Calculations on HfLi$_4$O$_6$Pt (C2, #5) with DFT-PBEsol yield a transverse sound velocity v$_t$ of the polycrystalline aggregate of 2.727 km s⁻¹ and a Debye temperature from elastic constants of 426.8 K. Calculations on Rb2NaLiZn2O4 (Cm) with DFT-PBEsol yield a transverse sound velocity v$_t$ of the polycrystalline aggregate of 2.364 km s⁻¹ and a Debye temperature from elastic constants of 317.0 K. With PET-MAD-S 1.6 (machine-learned potential), we obtain for Ca$_2$GeIn$_4$Si$_3$ (Cm, #8) a transverse sound velocity v$_t$ of the polycrystalline aggregate of 2.530 km s⁻¹ and a Debye temperature from elastic constants of 287.4 K. With DFT-PBEsol, we obtain for GeMgP$_4$SiZn (I-4, #82) a transverse sound velocity v$_t$ of the polycrystalline aggregate of 3.513 km s⁻¹ and a Debye temperature from elastic constants of 427.7 K. With MACE-MPA-0+D3(BJ) (machine-learned potential), we obtain for BaNbSbO6 (Cm) a transverse sound velocity v$_t$ of the polycrystalline aggregate of 2.751 km s⁻¹ and a Debye temperature from elastic constants of 360.6 K. Calculations on OPb$_2$SSr$_6$ (Fm-3m, #225) with SOGGA11 yield a transverse sound velocity v$_t$ of the polycrystalline aggregate of 2.229 km s⁻¹ and a Debye temperature from elastic constants of 225.6 K. With DFT-PBEsol, we obtain for TlNaTeBr4Cl2 (C2) a transverse sound velocity v$_t$ of the polycrystalline aggregate of 0.975 km s⁻¹ and a Debye temperature from elastic constants of 101.0 K. Calculations on Rh$_3$RuSn$_8$ (P422, #89) with SevenNet-0 (machine-learned potential) yield a transverse sound velocity v$_t$ of the polycrystalline aggregate of 1.493 km s⁻¹ and a Debye temperature from elastic constants of 184.5 K. With DFT-PBEsol, we obtain for InGa6P7 (I-4m2) a transverse sound velocity v$_t$ of the polycrystalline aggregate of 3.380 km s⁻¹ and a Debye temperature from elastic constants of 406.2 K. Calculations on HfPdSb$_3$Ta (I2$_1$2$_1$2$_1$, #24) with PET-MAD-S 1.6 (machine-learned potential) yield a transverse sound velocity v$_t$ of the polycrystalline aggregate of 2.110 km s⁻¹ and a Debye temperature from elastic constants of 254.1 K. Calculations on SrCa2Ag2Zn (C2/m) with PET-OMAD-S (machine-learned potential) yield a transverse sound velocity v$_t$ of the polycrystalline aggregate of 1.966 km s⁻¹ and a Debye temperature from elastic constants of 221.7 K. With EAM (force field), we obtain for Ni3CuPt2 (C2/m) a transverse sound velocity v$_t$ of the polycrystalline aggregate of 2.043 km s⁻¹ and a Debye temperature from elastic constants of 299.9 K. With PET-OMat-S (machine-learned potential), we obtain for Ca$_3$Cu$_2$Pt$_6$Sr (R3m, #160) a transverse sound velocity v$_t$ of the polycrystalline aggregate of 2.078 km s⁻¹ and a Debye temperature from elastic constants of 260.1 K. With DFT-PBEsol, we obtain for Al3NPAs (Imm2) a transverse sound velocity v$_t$ of the polycrystalline aggregate of 3.932 km s⁻¹ and a Debye temperature from elastic constants of 507.6 K. With DFT-PBEsol, we obtain for Br$_4$Na$_2$Pb (Cmmm, #65) a transverse sound velocity v$_t$ of the polycrystalline aggregate of 1.312 km s⁻¹ and a Debye temperature from elastic constants of 138.1 K. Calculations on SnPb2SiO8 (C2/m) with DFT-r2SCAN yield a transverse sound velocity v$_t$ of the polycrystalline aggregate of 3.199 km s⁻¹ and a Debye temperature from elastic constants of 466.8 K.